Calculated properties

DD-PBE0 on HSE06 geometries run on 4H-SiC in P63mc, F on C's site next to Ti on Si's site, 4H polytype, charge 0, spin 1/2, on the hexagonal site of Si and the quasi-cubic site of C, about Cs symmetry, nucleus: Si with 4 C at 1.86 to 1.91 Å, 3.09 Å from the atom with the most spin, mean of 2 alike (remark: the isotropic part lacks core polarization) finished: isotropic part of the ²⁹Si hyperfine tensor = -7.96 MHz, b(²⁹Si) (A∥ = a + 2b) = 0.35 MHz